Simulation summary

Within optB88-vdW, the (10-11) surface of WN2 in P6422 (11.9 Å film) is found to have an ionization potential (IP) of 5.14 eV.

a (11-20)-oriented rhombohedral Be2Zn3Se5 surface in #160 (3.8 Å film) was studied in vdW-DF2, where its ionization potential (IP) equals 6.28 eV.

Within HSE06+D3, an ultrathin sheet of monoclinic MgCdI4 in #10 (1 layer) is found to have an ionization potential (IP) of 6.98 eV.

a (001)-oriented monoclinic YMoN3 surface in #15 (8.6 Å film) was studied in N12, where its ionization potential (IP) equals 5.40 eV.

a (100)-oriented triclinic TlSbS2 surface (8.6 Å film) was studied in sX-LDA, where its ionization potential (IP) equals 5.47 eV.

Zinc replacing indium in a sheet of InGaTe2 (1 in 9) was studied in HISS (remark: doubtful), where its ionization potential (IP) equals 5.85 eV.

Within r2SCAN+rVV10, a sheet of CaI2 is found to have an ionization potential (IP) of 7.09 eV.

Within MS2, a sheet of Pt2SSe3 is found to have an ionization potential (IP) of 6.00 eV.

Within LDA, a (10-10)-oriented rhombohedral KYTe2 surface in #166 (7.7 Å film) is found to have an ionization potential (IP) of 4.68 eV.

a (100)-oriented orthorhombic Zn3STe2 surface in #44 (12.4 Å film) was studied in BEEF-vdW, where its ionization potential (IP) equals 5.68 eV.

Within HSE06, a (100)-oriented tetragonal BeZn3S4 surface in #121 (5.2 Å film) is found to have an ionization potential (IP) of 6.82 eV.

Within r2SCAN+D3(BJ), a (10-10)-oriented trigonal SrZnO2 surface in #152 (11.4 Å film) is found to have an ionization potential (IP) of 4.51 eV.

Within optB86b-vdW, an ultrathin sheet of monoclinic SnPt2S2Se4 in #12 (1 layer) is found to have an ionization potential (IP) of 6.04 eV.

Within r2SCAN, a (100)-oriented orthorhombic Cu2NiO3 surface in #59 (7.9 Å film) (remark: not the ground state) is found to have an ionization potential (IP) of 4.80 eV.

Within HSE12s, the (100) surface of Ga3Al2N2P3 in I-4m2 (5.4 Å film) is found to have an ionization potential (IP) of 4.93 eV.

Within r2SCAN, a (100)-oriented orthorhombic Pb3S2Se surface in #71 (8.4 Å film) is found to have an ionization potential (IP) of 4.75 eV.